Ca₂Mg₅Si₈O₂₂F₂ (space group C2/m, monoclinic) by r²SCAN shifted to the HSE06 gap -> n (λ = 589 nm, E at 40° to c) 1.59, refractive index for 589 nm light polarised parallel to the b-axis 1.59, refractive index at 589 nm for light polarized at 26° to a 1.60 [observed: refractive index 1.581 (fluor-tremolite, monoclinic, at 589 nm, least principal value)]
BaCuSiTe3 (space group Pc) by r²SCAN+rVV10 shifted to the HSE06 gap -> n (λ = 589 nm, E at 50° to c) 3.10, refractive index for 589 nm light polarised parallel to the b-axis 3.13, refractive index at 589 nm for light polarized at 18° to a 3.53
Sr₂SeCl₂ (space group R3̄m, rhombohedral) by r²SCAN+rVV10 shifted to the HSE06 gap -> no(589 nm) 1.92, refractive index nc at 589 nm 1.87
Li₂HfO₃ (space group C2/c, monoclinic) by r²SCAN shifted to the HSE06 gap -> refractive index at 589 nm nearly normal to the bc plane 1.89, refractive index for 589 nm light polarised parallel to the b-axis 1.91, n (λ = 589 nm, E at 5° to c) 1.95
MgGaVO4 (space group Imma) by r²SCAN+U shifted to the HSE06 gap -> a-axis refractive index at 589 nm 1.91, refractive index for 589 nm light polarised parallel to the b-axis 1.95, refractive index nc at 589 nm 1.99
CaGa₂As₂ (space group P2/m, monoclinic) by r²SCAN shifted to the HSE06 gap -> a-axis refractive index at 589 nm 4.07, refractive index for 589 nm light polarised parallel to the b-axis 4.10, n(589 nm, E ⊥ ab) 4.16
LiBa₂AgP₂ (space group P6̄m2, hexagonal) by r²SCAN+rVV10 shifted to the HSE06 gap -> no(589 nm) 3.94, refractive index nc at 589 nm 3.58
Rb₃TiOF₅ (space group I4mm, tetragonal) by r²SCAN shifted to the HSE06 gap -> no(589 nm) 1.49, refractive index nc at 589 nm 1.60
K₂RaIrO₄ (space group I4̄m2, tetragonal) by r²SCAN shifted to the HSE06 gap -> no(589 nm) 2.23, refractive index nc at 589 nm 1.89
LiBiTi2O6 (space group R3) by r²SCAN shifted to the HSE06 gap -> no(589 nm) 2.51, refractive index nc at 589 nm 2.35
VS₃O₉ (space group Cc, monoclinic) by r²SCAN+U shifted to the HSE06 gap -> n (λ = 589 nm, E at 4° to c) 0.00, refractive index for 589 nm light polarised parallel to the b-axis 0.00, refractive index at 589 nm nearly normal to the bc plane 1.58
KAgIBr₆ (space group P1, triclinic) by r²SCAN+rVV10 shifted to the HSE06 gap -> refractive index at 589 nm for light polarized at 34° to b 1.28, refractive index at 589 nm for light polarized at 28° to a 1.72, n (λ = 589 nm, E at 17° to c) 3.12